[HSE06 on r2SCAN geometries] amorphous In-Zn-O with In:Zn = 1:2, O atom (bonded to 2 In and 1 Zn; 2.80 Å from the defect) at interstitial H (charge -1; as H on metal; nearest metals Zn at 1.6 Å, Zn at 1.7 Å, In at 2.8 Å, Zn at 2.8 Å and Zn at 3.3 Å) (remark: such values missed their lab check; a learned potential made the glass; usually not the lowest form at this charge): ¹⁷O NMR quadrupolar coupling parameter C_Q = 5.51 MHz
[harmonic transition-state theory on RPBE//rev-vdW-DF2] the reaction Hf(N(CH3)2)2Cp(NH)* → Hf(N(CH3)2)Cp(NH)* + N(CH3)2* on Hf/N-terminated HfN(100): base-10 logarithm of the forward reaction rate constant in s⁻¹ at 200 °C = 9.1, base-10 logarithm of the forward reaction rate constant in s⁻¹ at 300 °C = 9.8, base-10 logarithm of the forward reaction rate constant in s⁻¹ at 400 °C = 10.4, base-10 logarithm of the per-site reverse rate constant in s⁻¹ at 300 °C and unit coverages = 0.3
[r2SCAN (VASP)] silicon (Si) (#227), N on Si's site at the extrinsic stacking fault on (111), net charge 0, dopant plus its carrier, as at high doping levels (remark: not checked against measurements): segregation energy at the site closest to the fault plane (negative = bound) = -0.048 eV, ΔE_seg (most favorable site near the fault, negative = segregation favored) = -0.061 eV
[rev-vdW-DF2] the reaction Rh(MeCp)(chd)(g) + 33/2 O3(g) → Rh(s) + C6H6(g) + 6 CO2(g) + 33/2 O2(g) + 9/2 H2O(g), chd: 1,3-cyclohexadiene (remark: this method missed its lab check, putting depositions too far uphill): electronic energy of reaction = -56.49 eV, reaction free energy at 200 °C with each gas at 1 bar = -63.51 eV, reaction free energy at 300 °C with each gas at 1 bar = -65.03 eV, reaction free energy at 400 °C with each gas at 1 bar = -66.51 eV
[PBEsol on r2SCAN geometries] zirconium diboride (ZrB₂) (#191), vacancy-mediated Ta diffusion, substituting for Zr, as a complex with a vacant Zr site (remark: not checked against measurements; may not be converged with the cell's size): Eb(solute–vacancy), with Eb > 0 for attraction = 0.37 eV
[HSE] IGZO (InGaZnO₄) (#10), substitutional Hf impurity at the In site complexed with a Ga vacancy, cation-ordered structure, In site coordinated by 6 O, average distance 2.19 Å, total magnetic moment 1 μB for q = +1 and 2 μB for q = 0, metastable configuration for q = +1 (remark: may be a broken-symmetry spin state; one charge is never the lowest (negative U)): mass-weighted displacement ΔQ between charge states +1 and 0 = 3.01 amu^½ Å, largest shift in atomic position between the relaxed +1 and 0 charge states = 0.15 Å
[HSE] amorphous oxide with a metal composition of In:Ga:Zn = 1:2:1, interstitial H (charge 0; as H on metal; nearest metals Zn at 1.7 Å, Ga at 2.5 Å, Ga at 2.8 Å, Ga at 2.9 Å and In at 2.9 Å) (remark: not checked against measurements; a learned potential made the glass): energy relative to the average of the two neighboring charge states, positive if this configuration is never stable, with only the hydride counted at -1 = 2.59 eV
[PBEsol on rescaled r2SCAN geometries] molybdenum mononitride (MoN) (#62), interstitial S diffusion, in its equilibrium configuration S kicks out a host N atom and occupies its site (remark: not checked against measurements; the small cell strains the interstitial, raising its energy; the barrier along one axis is at rougher settings; a lower path may have been missed): Em along [010] (no ZPE) = 4.60 eV, diffusion barrier along [010] with r2SCAN zero-point correction = 4.58 eV
[r²SCAN] Ge (Fd-3m) with Cd on 0.781% of the Ge sites (3.4×10²⁰ cm⁻³), periodic array of neutral dopants, at the undoped r2SCAN lattice, no spin-orbit coupling, conduction band edge taken at L (remark: the same calculation in HSE06 missed its lab check): Burstein–Moss shift of the undoped host at the same hole concentration in the rigid-band approximation = 0.637 eV, optical effective mass m*_opt (undoped host, rigid bands, same hole concentration) = 0.287 m_0, ħω_p (unscreened, undoped host in the RBA, equal hole density) = 1.81 eV
[LAK with a full core hole on r2SCAN geometries] Ga₂O₃ (amorphous), O atom (neighbours Ga at 1.82 Å (which has 5 O), Ga at 1.90 Å (5 O), Ga at 1.95 Å (5 O)), non-defective cell, melt-quench realization 3, spectrum broadened by 1 eV, photon energies calibrated using the experimental ZnO peak (remark: such values missed their lab check; a learned potential made the glass): O K-edge onset energy (σ = 0.25 Mb) = 532.23 eV, center of mass of the O K-edge XAS spectrum between 528 and 548 eV = 539.20 eV, O K-edge XAS peak position (1st of 4 peaks) = 534.4 eV, O K-edge absorption peak energy (2nd of 4 peaks) = 536.0 eV, O K-edge absorption peak energy (3rd of 4 peaks) = 540.5 eV, position of the 4th of 4 absorption peaks at the O K edge = 544.6 eV
[r²SCAN] amorphous In-Ga-O with In:Ga = 1:1, O atom (bonded to 3 In and 1 Ga; to 2 In and 1 Ga without the defect; 3.05 Å from the defect) at an O vacancy with one H 3.4 Å away (charge -1; as H on metal; the missing O was bonded to 3 In and 1 Ga; the metals nearest to the vacant site are In at 1.5 Å, In at 2.0 Å, Ga at 2.2 Å, In at 3.3 Å and Ga at 3.6 Å) (remark: such values missed their lab check; a learned potential made the glass; metals trap two of the electrons, and in HSE06 such forms are almost never as stable as charge +1): ¹⁷O NMR quadrupolar coupling parameter C_Q = -2.09 MHz, asymmetry parameter η of the electric field gradient tensor = 0.80
[RPBE] tungsten carbide (WC) (#187), WC structure, uniaxial tensile stress along [21̄1̄0] superimposed on a constant 4 GPa hydrostatic pressure, stress and strain measured from the pressurized state (remark: not checked against measurements): theoretical tensile strength, taken at the first true-stress peak = 63.6 GPa, nominal tensile strain at the stress maximum = 22.5 %
[r2SCAN+rVV10] BeO with 8.33% cation-site Mg doping in the layered-hexagonal (h-BN-type) phase, layers held planar, fully relaxed Be₄₄Mg₄O₄₈ supercell, one special quasi-random structure: cell volume per cation = 16.16 Å3, ratio of the c to the a lattice parameter = 1.803
[LAK on r2SCAN geometries] amorphous oxide with a metal composition of In:Ga:Zn = 3:1:2, H atom (neighbours Ga at 1.65 Å (which has 4 O), In at 2.38 Å (3 O); nearest O at 2.71 and 2.73 Å) at an O vacancy holding one H (charge 0; as H on metal; the missing O was bonded to 2 In and 1 Ga; nearest metals Ga at 1.8 Å, In at 2.4 Å, In at 2.5 Å, Ga at 3.1 Å and Zn at 3.2 Å) (remark: a learned potential made the glass; it may ionize in a larger cell; this form is never the stable one in HSE06): s-channel spin population in the atom's projector augmented-wave sphere = 0.025 electrons
[TASK on r2SCAN geometries] substitutionally Ga-doped w-CdSe (P6₃mc), Ga_Cd at 2.78% site fraction of the Cd sublattice, 4.9×10²⁰ cm⁻³, periodic doping, neutral charge state, lattice vectors held at pristine r2SCAN+rVV10 values, SOC off (remark: not checked against measurements): EF − E_CBM = 0.868 eV
[HSE] gallium arsenide (GaAs), substitutional Si impurity at the Ga site complexed with a Ga vacancy, charge -1, spin 1/2, about C1 symmetry, nucleus: As with 4 Ga at 2.45 to 2.47 Å, 4.09 Å from the atom with the most spin (remark: the isotropic part lacks core polarization; in a test radical the isotropic part was over 25% off the all-electron value): isotropic part of the ⁷⁵As hyperfine interaction = 18.9 MHz, ⁷⁵As dipolar hyperfine coupling A_dip (A∥ = A_iso + 2A_dip) = 14.4 MHz
[r2SCAN+rVV10] bare Re(0001) surface, etch step CCl4(g) → CCl3 (on 2 Re) + Cl (on 3 Re), where the CCl3 is held only through its Cl, with no bond from its C to the surface (CCl4 breaking its C-Cl bond), periodic surface cell, 1.05 nm² in area (remark: not checked against measurements): energy change for the same dissociation on going from isolated reactants to the most stable product identified (whose bonding need not match the equation) = -3.91 eV
[r2SCAN molecular dynamics] tungsten diselenide (WSe₂), recoiling Se atom, 2H structure, 3-fold W coordination, 150 atoms per simulation cell, 0 K, r2SCAN+rVV10 lattice, initial velocity ≈3° from [101̄0] and 65° from one of the atom's outgoing bond vectors, along a line missing the W 3.9 Å ahead by 1.5 Å (remark: not checked against measurements; from the kinematics of one head-on collision with a free atom): minimum hydrogen ion kinetic energy to reach the recoil threshold for any stable defect = 986 eV, minimum helium ion kinetic energy to reach the recoil threshold for any stable defect = 267 eV, minimum boron ion kinetic energy to reach the recoil threshold for any stable defect = 116 eV, minimum fluorine ion kinetic energy to reach the recoil threshold for any stable defect = 78.5 eV, minimum argon ion kinetic energy to reach the recoil threshold for any stable defect = 55.0 eV, minimum arsenic ion kinetic energy to reach the recoil threshold for any stable defect = 49.1 eV
[PW6B95-D3(BJ)//ωB97X-D3(BJ)] the gas-phase abstraction SnCl4 + GeH3 → SnCl3 + GeH3Cl (remark: the same calculation in ωB97M-V missed its lab check on activation energies): activation enthalpy at 298 K relative to the separated reactants on the doublet surface = -6.5 kJ mol⁻¹
[r²SCAN] C on Si's site near the interface of nitrided SiO2 on the polar faces of 4H-SiC, 0.7 Å into the 4H-SiC from interface 1, the Si face, (0001), of 4H-SiC against nitrided SiO2, at a site bonded to 3 C + 1 N (remark: one site in one model; the same calculation in HSE06 missed its lab check): effective Hubbard correlation energy U of the defect at charge 0 = 2.36 eV, effective Hubbard correlation energy U of the defect at charge -1 = 0.30 eV
[rev-vdW-DF2] SiH4 adsorbed on Si-terminated C54-TiSi2(111) precovered with 10.3 CH3 per nm², 1.36 nm² cell (remark: the surface itself rearranges; the layer has a lower arrangement that the search missed; may include a further rebuilding of the surface): sum of net atomic Bader charges over the adsorbate = 0.00 e, ΔΦ (after minus before adsorption) = -0.02 eV, upper end of the adsorbate's harmonic vibrational spectrum = 2182 cm^-1
[r2SCAN+rVV10] substitutional Ga on the Sn site in a freestanding puckered SnSe monolayer (remark: one charge is never the lowest in HSE06 (negative U); such values missed their lab check): donor level (+/0) above Ev = 0.64 eV, donor level (+/0) below Ec = 0.75 eV, CTL (+1/0) w.r.t. vacuum = -4.01 eV, acceptor level (0/-) above Ev = 0.62 eV, acceptor level (0/-) below Ec = 0.77 eV, CTL (0/-1) w.r.t. vacuum = -4.04 eV
[r²SCAN] monoclinic HfO2 (P21/c), Sc on Hf's site next to interstitial Cu, net spin 0 μB at charge 0 and 1 μB at charge -1, in a metastable form at charge 0 (remark: one charge is never the lowest (negative U); the host also self-traps holes; such energies were too low in their lab check): Eem for hole capture at q = -1 (vertical, if radiative) = 3.12 eV
[r2SCAN on HSE06 geometries] θ-Al2O3 (C2/m), Si on Al's site next to interstitial H, charge +1, spin 1/2, on the Al site with 4 O at a mean 1.77 Å, about C1 symmetry, nucleus: O with 1 Si at 1.66 Å and 2 Al at 1.81 to 1.91 Å, 2.47 Å from the atom with the most spin (remark: this charge is never the stable one): ¹⁷O quadrupolar coupling constant CQ = 4.54 MHz, net spin within the atom's Voronoi cell = 0.052 electrons